We ran PBE+D3(BJ) on CdPbSSe (P3m1, No. 156) and found that its crystal density is 6.224 g/cc, its average nearest-neighbour interatomic distance is 2.668 angstrom, its lattice parameter a is 4.140 angstrom, its c-axis lattice parameter is 15.48 angstrom and its average Cd-site bond length (first coordination sphere) is 2.527 angstrom.

We ran DFT-LDA on fluorite-type CoSi2 (Fm-3m) (-1.6% biaxial strain in the (110) plane) and found that its crystal density is 5.276 g/cc, its average nearest-neighbour interatomic distance is 2.264 angstrom, its shortest Co–neighbor distance in the first coordination shell is 2.264 angstrom, its distance from Co to its farthest first-shell neighbor is 2.286 angstrom and its strain component in the direction normal to (110) is 1.321 %. When unstrained CoSi2 (CaF2 type, Fm-3m) is measured, the density is 4.92 g/cm³.

We ran DFT (PBEsol) on B20 NiSi (P213) and found that its crystal density is 6.462 g/cc, its average nearest-neighbour interatomic distance is 2.342 angstrom, its lattice parameter a is 4.468 angstrom and its avg. NN distance at the Ni site (13 neighbors) is 2.559 angstrom. Measurements on NiSi (Pnma) find a density of 5.92 g/cm³.

We ran DFT (PBEsol) on BN (F-43m) and found that its crystal density is 3.511 g/cc, its average nearest-neighbour interatomic distance is 1.562 angstrom, its lattice parameter a is 3.607 angstrom and its avg. NN distance at the N site (4 neighbors) is 1.562 angstrom. Experiment gives BN (F-43m) a density of 3480 kg/m³ (cubic (β)) and a = 3.62 Å (zincblende, 298 K).